DFT results

Calculations on gaseous Rh(EtCp)(cod) (name: (1,5-cyclooctadiene)(ethylcyclopentadienyl)rhodium) with PBE0-D3(BJ)//ωB97X-D3(BJ) (remark: not checked against measurements; the ion is at best metastable) yield an electron affinity E(optimized neutral) − E(optimized anion) of -0.31 eV and a vertical photodetachment energy of the anion of 0.24 eV.
Calculations on gaseous Se(iPr)Cl⁻ (doublet, anion of: chloro(isopropyl)selenium) with ωB97X-D3(BJ) yield a stockholder (Hirshfeld) charge on Se of -0.20 e, a total Hirshfeld charge of the CH(CH₃)₂ moiety of -0.23 e, a stockholder (Hirshfeld) charge on Cl of -0.57 e, a Hirshfeld spin on Se of 0.70, a Hirshfeld spin population on the isopropyl ligand of 0.05 and a Hirshfeld spin on Cl of 0.25.
Calculations on an O atom (bonded to 2 In and 1 Ga; 2.63 Å from the defect) at an O vacancy (charge +2; the missing O was bonded to 4 In; nearest metals In at 2.2 Å, In at 2.4 Å, In at 2.4 Å, In at 2.4 Å and Zn at 3.6 Å) in amorphous indium gallium zinc oxide with an atomic ratio of In:Ga:Zn = 5:1:3 with LAK on r²SCAN geometries (remark: such values missed their lab check; a learned potential made the glass) yield a ¹⁷O QCC (C_Q) of 5.26 MHz.
Calculations on the gas-phase reaction Zn(C2H5)(acac) → ZnH(acac) + C2H4 (acac: acetylacetonate) with transition-state theory on ωB97M(2)//PBE0-D3(BJ) with Lindemann falloff (remark: the same calculation in ωB97M-V missed its lab check on main-group rates) yield a log10 of the rate constant in s⁻¹ at 300 °C in 100 Pa of N₂ of -6.0.